When cubic Ir7Cd [Fm-3m, no. 225] is calculated with HSE06 hybrid DFT, the lowest optical phonon frequency at Γ (imaginary shown as negative) is 74.18 cm-1.